PET-OMat-S (machine-learned potential) run on CoNi3Si4 (Pm) finished: volume = 12.0 Å³/atom